Calculated properties

compound & case & theory & remark & result \\
\hline
a 6-atom Pd cluster on monolayer WSe2 & lowest heaped or upright form & r2SCAN+rVV10 & - & r_min(Pd-Pd) within the cluster 2.51 Å; minimum distance to surface Se atoms 2.38 Å; total Bader charge of the cluster -0.04 e; m_s of the cluster (Hirshfeld, net) 1.7 Bohr magnetons; adhesion energy relative to the free cluster frozen in its supported geometry (positive = bound) 3.95 eV \\
supported Pd_5 cluster on bare β-phase Mo₂N(001) & lowest flat-lying form & PBEsol & - & r_min(Pd-Pd) within the cluster 2.80 Å; minimum distance to surface N atoms 2.10 Å; total Bader charge of the cluster -1.99 e; m_s of the cluster (Hirshfeld, net) 0.0 Bohr magnetons; adhesion energy relative to the free cluster frozen in its supported geometry (positive = bound) 16.87 eV \\
5-atom Pd cluster on the unpassivated (001) surface of β-Mo₂N-type tetragonal W₂N & lowest flat-lying form & PBEsol & the surface is metastable, as it has a lower form & r_min(Pd-Pd) within the cluster 2.82 Å; minimum distance to surface N atoms 2.15 Å; total Bader charge of the cluster -2.11 e; m_s of the cluster (Hirshfeld, net) 0.0 Bohr magnetons; adhesion energy relative to the free cluster frozen in its supported geometry (positive = bound) 18.59 eV \\
AlN(101̄0)-supported Pd_3 cluster (bare support) & lowest heaped or upright form & r2SCAN+rVV10 & - & r_min(Pd-Pd) within the cluster 2.54 Å; minimum distance to surface N atoms 2.13 Å; total Bader charge of the cluster -0.50 e; m_s of the cluster (Hirshfeld, net) 1.7 Bohr magnetons; adhesion energy relative to the free cluster frozen in its supported geometry (positive = bound) 4.59 eV \\